α-quartz SiO<sub>2</sub>(0001) with 9.7 nm⁻² geminal silanols, after Cl substitution of 6.3 nm⁻² OH, reaction OH(surface) + HCl(g) → Cl(surface) + H2O(g), 1.44 nm^2 surface supercell; r2SCAN+rVV10 (remark: not checked against measurements; a rebuilt layer, which a real surface needn't reach); interval-averaged reaction energy (coverage from 3.5/nm² to the current coverage): 0.45 eV
Ir(100) + 27.2 F/nm² (adsorbed on the bare surface), reaction 1/2 F2(g) → F(surface), 1.18 nm^2 surface supercell; RPBE//r2SCAN+rVV10 (remark: r2SCAN+rVV10 missed its lab check; a rebuilt layer, which a real surface needn't reach); average reaction energy from zero to this coverage: -1.75 eV; interval-averaged reaction energy (coverage from 20.4/nm² to the current coverage): -1.21 eV